Computed values

At the DFT-HSE06 level, ordered Si$_{0.5}$Sn$_{0.5}$ (space group Imm2, No. 44) shows a calculated electronic band gap of 0.41 eV.

When unstrained AlN (P63mc) is measured, the band gap is 6.1 eV (direct). According to DFT-HSE06, rocksalt aluminium nitride (sheared by +1.2% between the [110] and [001] axes) has a calculated electronic band gap of 5.95 eV.

According to DFT-HSE06, AgAuMg$_6$ (space group I4/mmm, No. 139) has a calculated electronic band gap of 0.00 eV.

At the DFT-HSE06 level, Mg2VO4 (space group C2/m) shows a calculated electronic band gap of 3.18 eV.